Sr₅MnFe₄O₁₀ [Fmmm, #69]; r2SCAN+U; electron m* (∥ a): 0.21 m₀; effective electron mass in the b direction: 0.60 m₀; m_e* along c: 0.66 m₀
Pb6WO6(BO3)2 [Cmcm]; r2SCAN+rVV10; m_e* along c: 0.59 m₀; effective electron mass in the b direction: 0.79 m₀; electron m* (∥ a): 0.86 m₀
C14H12N2O4 [P-1]; r2SCAN+rVV10; electron effective mass at 9° from [11−1]: 1.9 m₀; electron effective mass at 19° from [1−10]: 3.8 m₀; conduction-band effective mass at 17° from the a axis: 5.6 m₀
K2As2Se3S [P1]; r2SCAN+rVV10; conduction-band effective mass at 10° from the a axis: 0.30 m₀; m_e* at 14° from b: 1.7 m₀; electron m* at 16° relative to the a–b plane normal: 5.2 m₀
Sr₂CaSnS₄ [P2/m, #10]; r2SCAN+rVV10; effective electron mass in the b direction: 0.37 m₀; electron effective mass along [101]: 0.39 m₀; electron effective mass along [10−1]: 0.86 m₀
Ag₃RuO₄ [P-1, #2]; DFT-r2SCAN; electron effective mass at 24° from [111]: 3.1 m₀; electron effective mass at 15° from [1−1−1]: 4.5 m₀; electron effective mass at 3° from [01−1]: 6.5 m₀
PbMgBr4 [P2/m]; r2SCAN+rVV10; m_e* along c: 0.44 m₀; effective electron mass in the b direction: 0.61 m₀; effective electron mass along a*: 6.1 m₀
V(PO₄)F [P-1, #2]; r2SCAN+U; conduction-band effective mass at 8° from the a axis: 1.5 m₀; electron effective mass m* along a direction tilted 21° from the reciprocal axis b*: 5.1 m₀; electron effective mass at 14° from [01−1]: 9.3 m₀
Na₃RuCl₇ [Cm, #8]; r2SCAN+rVV10; electron m* (∥ a): 3.1 m₀; effective electron mass in the b direction: 5.7 m₀
Na2MnSnSe4 [I-4]; r2SCAN+rVV10; effective mass of electrons in the (001) plane: 0.41 m₀; m_e* along c: 1.3 m₀
SrHgZnF₆ [P-31c, #163]; DFT-r2SCAN; effective mass of electrons in the (001) plane: 0.64 m₀; m_e* along c: 0.79 m₀
Rb2BaNp2S7 [I4/mmm]; r2SCAN+rVV10; effective mass of electrons in the (001) plane: 4.9 m₀